When the reaction Rh(CH3NC(CH2)NCH3)(CO)2* → Rh(CO)2* + CH3NC(CH2)NCH3* on Si-terminated MnP-type RhSi(011) (axes b < a < c) is calculated with r²SCAN+rVV10//rev-vdW-DF2 (remark: the same calculation in rev-vdW-DF2 missed its lab check), the Ea from the adsorbed reactant is 0.34 eV. When the reaction SiO* → O* + Si* on Mo/Si-terminated tetragonal MoSi2(110) is calculated with rev-vdW-DF2 (remark: this method missed its lab check), the Ea from the adsorbed reactant is 0.29 eV and the ETS relative to the gas-phase reactant is -2.12 eV. We ran optB88-vdW//rev-vdW-DF2 on the reaction CH3CH(CH3)O* → CH3C(CH3)O* + H* on Al-terminated Al3Ti(110) (remark: the same calculation in rev-vdW-DF2 missed its lab check) and found that its Ea from the adsorbed reactant is 1.67 eV. When cyclo[CH(SiCl3)CHCHCHCH]* -> cyclo[CH(SiCl2)CHCHCHCH]* + Cl* on Si-terminated TaSi2(10-12) is calculated with optB88-vdW//rev-vdW-DF2 (remark: the same calculation in rev-vdW-DF2 missed its lab check), the Ea from the adsorbed reactant is 1.40 eV and the ETS relative to the gas-phase reactant is 0.12 eV. When the surface reaction CHNH2_ads → NH2_ads + CH_ads on Mo3Si(110), Si termination is calculated with rev-vdW-DF2 (remark: this method missed its lab check), the Ea from the adsorbed reactant is 0.97 eV. We ran r²SCAN+rVV10//rev-vdW-DF2 on the reaction TiCpNCl* → TiCpCl* + N* on N/Ti-terminated TiN(100) (remark: the same calculation in rev-vdW-DF2 missed its lab check) and found that its Ea from the adsorbed reactant is 2.71 eV. We ran RPBE//rev-vdW-DF2 on the elementary step SiF3* + * → SiF2* + F* on Ru(0001) and found that its Ea from the adsorbed reactant is 1.11 eV. When the elementary step MoHF5* + * → MoF5* + H* on Mo(110) is calculated with rev-vdW-DF2 (remark: this method missed its lab check; the barrier may be too low, as DFT didn't follow the whole path), the Ea from the adsorbed reactant is 0.57 eV. We ran optB88-vdW//rev-vdW-DF2 on the surface reaction SiCl2F_ads → SiClF_ads + Cl_ads on CoSi(100), Co/Si termination (remark: the same calculation in rev-vdW-DF2 missed its lab check; the top lies below the separated reactants or products) and found that its Ea from the adsorbed reactant is 0.16 eV. When the reaction CH3C(C)NH2* → CH2C(C)NH2* + H* on Co(0001) is calculated with RPBE//rev-vdW-DF2 (remark: the program warned about an electronic state), the Ea from the adsorbed reactant is 1.24 eV. We ran r²SCAN+rVV10//rev-vdW-DF2 on SiH2Cl(ads) → SiHCl(ads) + H(ads) on Ni-terminated δ-Ni2Si(100) (axes b < a < c) (remark: the same calculation in rev-vdW-DF2 missed its lab check; the top lies below the separated reactants or products) and found that its Ea from the adsorbed reactant is 0.34 eV. We ran RPBE//rev-vdW-DF2 on the reaction SiI3* → SiI2* + I* on Ni/Si-terminated NiSi(111) and found that its Ea from the adsorbed reactant is 0.08 eV. We ran optB88-vdW//rev-vdW-DF2 on CH3O(ads) → CH3(ads) + O(ads) on Al-terminated RuAl(100) (remark: the same calculation in rev-vdW-DF2 missed its lab check) and found that its Ea from the adsorbed reactant is 1.68 eV. We ran r²SCAN+rVV10//rev-vdW-DF2 on the elementary step CHOH* + * → COH* + H* on Ir(211) (remark: the same calculation in rev-vdW-DF2 missed its lab check) and found that its Ea from the adsorbed reactant is 0.31 eV. When the reaction CH3NC(CH3)O* → CH3C(O)NCH2* + H* on Rh(111) is calculated with optB88-vdW//rev-vdW-DF2 (remark: the same calculation in rev-vdW-DF2 missed its lab check), the Ea from the adsorbed reactant is 0.77 eV. We ran RPBE//rev-vdW-DF2 on SiHCl(ads) → SiCl(ads) + H(ads) on Si-terminated NbSi2(10-12) and found that its Ea from the adsorbed reactant is 0.14 eV. We ran rev-vdW-DF2 on the scission of surface-bound PtI into adsorbed Pt and I on the Si-terminated (011) plane of PtSi (Miller indices referred to axes with b < a < c) (remark: this method missed its lab check) and found that its Ea from the adsorbed reactant is 0.22 eV. We ran RPBE//rev-vdW-DF2 on the reaction C2* → 2 C* on Hf/N-terminated HfN(100) (remark: the program warned about an electronic state) and found that its Ea from the adsorbed reactant is 3.17 eV. We ran RPBE//rev-vdW-DF2 on SiClI* dissociation to SiI* + Cl* on Si-terminated IrSi(011) (cell axes ordered b < a < c) and found that its Ea from the adsorbed reactant is 0.36 eV. We ran r²SCAN+rVV10//rev-vdW-DF2 on SiH2F2(ads) → SiHF2(ads) + H(ads) on Si-terminated NiSi2(111) (remark: the same calculation in rev-vdW-DF2 missed its lab check) and found that its Ea from the adsorbed reactant is 0.61 eV and its ETS relative to the gas-phase reactant is 0.38 eV. When the reaction NHNH* → 2 NH* on Mo/N-terminated β-Mo2N(001) is calculated with optB88-vdW//rev-vdW-DF2 (remark: the same calculation in rev-vdW-DF2 missed its lab check), the Ea from the adsorbed reactant is 1.10 eV and the ETS relative to the gas-phase reactant is -2.48 eV. We ran r²SCAN+rVV10//rev-vdW-DF2 on the elementary step CH3CHCH2* + * → CH3CHCH* + H* on Ni(111) (remark: the same calculation in rev-vdW-DF2 missed its lab check) and found that its Ea from the adsorbed reactant is 0.59 eV and its ETS relative to the gas-phase reactant is -0.73 eV. We ran optB88-vdW//rev-vdW-DF2 on the elementary step Ti(CH3CH(CH2)CH3)Br3* → TiBr3* + CH3CH(CH2)CH3* over γ-TiAl(110) with Al termination (remark: the same calculation in rev-vdW-DF2 missed its lab check) and found that its Ea from the adsorbed reactant is 0.37 eV. When splitting of AlH2(CH2CHCH2)* into AlH2* + CH2CHCH2* on the mixed aluminum/rhodium-terminated RhAl(110) surface is calculated with RPBE//rev-vdW-DF2, the Ea from the adsorbed reactant is 0.79 eV and the ETS relative to the gas-phase reactant is -1.65 eV. We ran rev-vdW-DF2 on the reaction ScCp2* → Sc(Cp)* + (Cp)* on Al/Sc-terminated Al3Sc(111) (remark: this method missed its lab check) and found that its Ea from the adsorbed reactant is 0.57 eV. When the reaction Co(Me-amd)* → Co(CH3NC(CH2)NCH3)* + H* on Si-terminated CoSi2(111) (Me-amd: N,N'-dimethylacetamidinate) is calculated with optB88-vdW//rev-vdW-DF2 (remark: the same calculation in rev-vdW-DF2 missed its lab check), the Ea from the adsorbed reactant is 1.74 eV. We ran r²SCAN+rVV10//rev-vdW-DF2 on Ta(NH)I* decomposition to TaI* and NH* over the N-terminated (10-11) facet of epsilon-TaN (remark: the same calculation in rev-vdW-DF2 missed its lab check; the saddle has no imaginary mode on a rigid slab) and found that its Ea from the adsorbed reactant is 0.91 eV. When the surface reaction CH3N(CH2)CH2_ads → CH3N(CH)CH2_ads + H_ads on IrAl(110), Al/Ir termination is calculated with RPBE//rev-vdW-DF2, the Ea from the adsorbed reactant is 1.12 eV. We ran r²SCAN+rVV10//rev-vdW-DF2 on the surface reaction Al(CH2CHCH2)I_ads → Al(CH2CHCH2)_ads + I_ads on CoAl(110), Al/Co termination (remark: the same calculation in rev-vdW-DF2 missed its lab check; the slab's lower magnetic state isn't used) and found that its Ea from the adsorbed reactant is 0.09 eV. When dissociation of cyclo[CH2CH2CH2CH2CHCH]* into cyclo[CH2CH2CH2CHCHCH]* and H* on the Ru/Si-terminated (110) slab of CsCl-type RuSi is calculated with optB88-vdW//rev-vdW-DF2 (remark: the same calculation in rev-vdW-DF2 missed its lab check), the Ea from the adsorbed reactant is 0.94 eV and the ETS relative to the gas-phase reactant is 0.02 eV. When the reaction Si3H8* → SiH3SiH2* + SiH3* on Si-terminated TiSi(210) (axes b < c < a) is calculated with r²SCAN+rVV10//rev-vdW-DF2 (remark: the same calculation in rev-vdW-DF2 missed its lab check; an adsorbate has partly split; it probably has a faster way to split), the Ea from the adsorbed reactant is 0.23 eV. We ran optB88-vdW//rev-vdW-DF2 on cleavage of chlorine from surface-bound SiBr2Cl2, with SiBr2Cl and Cl both staying adsorbed, on tetragonal WSi2(112) terminated by silicon (remark: the same calculation in rev-vdW-DF2 missed its lab check; a lower path, on which other bonds change too, may exist) and found that its Ea from the adsorbed reactant is 0.66 eV and its ETS relative to the gas-phase reactant is 0.06 eV.